First-principles data

| Crystal | System | Theory | Remark | Energy per atom relative to the bulk metal [eV] | Binding energy per atom against free atoms (positive if bound) [eV] |
|---|---|---|---|---|---|
| 6-atom Ta cluster on CH3-terminated Si(111), with one CH3 per top-layer Si atom | lowest-lying isomer found, unreacted with the support | r2SCAN+rVV10 | this method missed its lab check | 3.40 | 4.90 |